First-principles data

- substitutional Zr on Cu sites at the (101)[010] symmetric tilt grain boundary of θ-phase CuAl2, one segregated atom for every 0.92 nm² of boundary: r2SCAN (remark: not checked against measurements; a lower structure of the clean boundary exists; a lower, rearranged form isn't counted; may depend strongly on the coverage) energy change on moving the solute from a substitutional site in bulk CuAl2 to the most stable segregation site -1.22 eV
- Cl on an Al site at the Al-terminated θ-CuAl2(001)/N-terminated WC-type TaN(0001) coincidence interface, interfacial solute density of one atom per 1.08 nm², 3:15 surface cells in coincidence at 15°, TaN side strained by 0.1% and -3.7%: PBEsol (remark: not checked against measurements; an idealized interface, with no sites tried inside the TaN; may depend strongly on the coverage; the solute relaxes over 1 Å off that site) energy change on moving the solute from a substitutional site in bulk CuAl2 to the most stable segregation site -1.49 eV